Computed values

wurtzite AlN (space group P63mc), interstitial C, charge 0, spin 1, about Cs symmetry, nucleus: Al with 3 N at 1.86 to 1.87 Å and 1 C at 1.91 Å, 1.91 Å from the atom with the most spin, mean of 2 alike by r2SCAN on HSE06 geometries (remark: the ground state is unsure; the isotropic part lacks core polarization) → isotropic ²⁷Al hyperfine coupling a 77.2 MHz, axial ²⁷Al hyperfine coupling b (A∥ = a + 2b) 7.83 MHz
θ-aluminum oxide (space group C2/m, monoclinic), vacancy–vacancy defect pair (V_Al–V_O), charge +1, spin 1, on the Al site with 4 O at a mean 1.77 Å and the O site with 3 Al at a mean 1.83 Å, about C1 symmetry, nucleus: Al with 6 O at 1.82 to 1.95 Å, part of the defect, 3.57 Å from the atom with the most spin by PBEsol on HSE06 geometries (remark: the isotropic part lacks core polarization) → isotropic ²⁷Al hyperfine coupling a -9.80 MHz, axial ²⁷Al hyperfine coupling b (A∥ = a + 2b) 0.23 MHz